Calculated properties

1. Si(001)-2×1 with adsorbed H on all spectator sites, band of the antisymmetric Ge-H stretch of GeH3 bonded to Ge (2 modes per cell) at the reacting site after the step GeH4(g) → GeH3* + H* (at the two atoms of one dimer (bare Ge and bare Ge)), computational cell 2.4 nm² in area: PBEsol (remark: the product may have lower forms) mean length of the stretching bonds 1.536 Å
2. amorphous SiO2 slab bearing 4.1 OH per square nanometer of surface, band of the Si-O stretch of OH bonded to Si (mixed with the motion of the slab's own bonds; the higher in wavenumber of 2 such; one mode per cell) at the reacting site before the step O-H* + SiMe3Cl → O-SiMe2Cl* + CH4, computational cell 1.5 nm² in area: r2SCAN+rVV10 (remark: one small patch, and a learned potential made the glass) mean length of the stretching bonds 1.620 Å, Cartesian force constant between the bond's two atoms (along the bond) 28.6 eV/Å², share of the named motion in the band 66 %